Crystal & System & Theory & Shortest In-Ru distance from the solute [Å] & Bader charge of the In solute [e] & Voronoi volume of the In solute [Å³] \\
\hline
indium at the Σ7 (21$\bar{3}$0)[0001] symmetric tilt grain boundary in hcp ruthenium & most stable site, one solute atom per 0.61 nm² & r2SCAN & 2.73 & 0.63 & 17.7 \\